We ran HSE06 on the (010) TlGaO$_2$ surface (Ima2, No. 46) (slab thickness = 12.0 Å) and found that its calculated E$_g$^dir is 3.112 eV.
When neutral interstitial hydrogen (H$_{i}$) in CsScHgF$_6$ (P312, No. 149) (supercell size: 27 atoms) is calculated with r2SCAN (remark: doubtful: a reported test of magnetic order or of stability may not show what is said of it), the greatest distance moved by any host atom is 1.375 Å.
When a neutral Ni interstitial in Hf2Ni3CuAl2 (P3m1) (32-atom cell) is calculated with WC, the D(E) averaged from about 0.4 eV below to about 0.4 eV above E$_F$ is 0.557 states/eV per atom.
We ran r2SCAN on Pt substituting for Rh (12-fold site) in LaRh6Sn4 (P-6m2) (1 in 18) and found that its lattice constant a is 7.598 Å, its c is 4.080 Å, its mean distance between the dopant and its 12 nearest neighbours is 2.982 Å and its ΔV$_{atom}$/V$_{atom}$ is 0.302 %.
We ran r2SCAN on RaAs$_2$O$_6$ (P-31m, No. 162) and found that its mean atomic volume is 14.1 Å³ per atom.
We ran r²SCAN+D4 on a sheet of AlPSiS (remark: doubtful) and found that its VBM depth below vacuum is 6.49 eV.
When gallium replacing boron (GaB) (4-fold site) in KB$_3$H$_8$ (Cmcm, No. 63) (on 1 of 12 sublattice sites) is calculated with LDA, the ΔE$_{sub}$ is 1.37 eV.
When the (110) surface of RhAsS (P213) (8.1 Å film) is calculated with HSEsol, the electron affinity (EA) is 4.33 eV.
We ran HSE06 on MgLa$_2$Y (C2/m, No. 12) (remark: doubtful: it includes the strain energy of another functional's geometry) and found that its formation enthalpy is -0.06 eV atom⁻¹.
When Hf$_3$VAl$_2$C$_2$ (P3m1, No. 156) is calculated with PBEsol, the D(E) averaged from about 0.4 eV below to about 0.4 eV above E$_F$ is 0.445 states/eV per atom.
We ran PET-OMat-S (machine-learned potential) on CaPd$_4$In$_2$ (I4/mcm, No. 140) and found that its mean atomic volume is 20.3 Å³ per atom.
We ran r²SCAN+SOC on Ta$_3$AlC$_2$ (P6$_3$/mmc, No. 194) and found that its D(E) averaged from about 0.4 eV below to about 0.4 eV above E$_F$ is 0.173 states/eV per atom.
When a neutral selenium vacancy defect (VSe) (site 3 of 3) in HfSeTe (Cm, No. 8) (supercell size: 27 atoms) is calculated with optB88-vdW, the D(E) averaged from about 0.4 eV below to about 0.4 eV above E$_F$ is 0.421 states/eV per atom.
We ran PET-OMat-S (machine-learned potential) on Y$_4$InSe$_3$ (I4/mmm, No. 139) and found that its formation enthalpy is -1.45 eV atom⁻¹.
When the (010) surface of TlGeI3 (Pnma) (6.5 Å film) is calculated with PET-OMat-S (machine-learned potential), the surface formation energy is 0.10 J m⁻².
We ran HSE06 on Cu$_3$PtZn (C2/c, No. 15) and found that its formation enthalpy is -0.24 eV atom⁻¹.
We ran mBEEF on neutral arsenic on the platinum site (AsPt) in MgPtAs (F-43m, No. 216) (supercell size: 48 atoms) (remark: doubtful) and found that its D(E) averaged from about 0.4 eV below to about 0.4 eV above E$_F$ is 0.352 states/eV per atom.
When YSc$_3$Ge$_8$ (C222, No. 21) is calculated with r2SCAN, the average distance from Sc to its 12 nearest neighbors is 3.137 Å.
When Rh$_2$NiZn$_3$ (P-3m1, No. 164) is calculated with MACE-MPA-0 (machine-learned potential), the second-order elastic constant C$_{44}$ is 46.81 GPa, the Hill-averaged Poisson ratio is 0.339, the longitudinal sound velocity v$_l$ (polycrystalline) is 4.943 km s⁻¹, the aggregate shear-wave velocity V$_S$ is 2.440 km s⁻¹ and the elastic-constant Debye temperature T$_D$ is 343.9 K.
When a (101) slab of anatase (TiO$_2$) (slab thickness = 3.5 Å) is calculated with HSE06, the mean NN distance is 1.819 Å, the vertical distance between the film's topmost and bottommost nuclei is 2.397 Å and the shortest nearest-neighbor distance is 1.746 Å.
When the (10-11) Mg$_2$LaAs$_2$ surface (P-3m1, No. 164) (slab thickness = 10.0 Å) is calculated with LDA, the D(E) averaged from about 0.2 eV below to about 0.2 eV above E$_F$ is 0.471 states/eV per atom.
When the (11-20) Sc$_2$SeS surface (R3m, No. 160) (slab thickness = 10.9 Å) is calculated with r2SCAN, the D(E) averaged from about 0.2 eV below to about 0.2 eV above E$_F$ is 0.591 states/eV per atom.
We ran r2SCAN on Rh$_8$Sn (I4/mmm, No. 139) and found that its formation enthalpy is -0.07 eV atom⁻¹.
We ran GW (G0W0 from r²SCAN) on a neutral K-on-Na antisite in KNaS (P4/nmm) (24-atom cell) and found that its calculated largest eigenvalue gap in the neighborhood of the Fermi level is 4.478 eV and its calculated energy gap between occupied and unoccupied states is 4.478 eV.